| formula | symmetry | functional | remark | mixing enthalpy with respect to C2/m Ba$_2$CaB$_2$S$_6$ and C2/m Ba$_2$CaB$_2$Se$_6$ [meV atom⁻¹] |
|---|---|---|---|---|
| Ba$_2$CaB$_2$Se$_2$S$_4$ | P-1 | r2SCAN-L | doubtful: it includes the strain energy of another functional's geometry | 5.044 |